Computed values

BaCaGe2 (space group Pnma)
functional: DFT-r2SCAN
magnitude of C_Q(Ca): 1.66 MHz
highest nuclear quadrupole resonance frequency of calcium: 0.340 MHz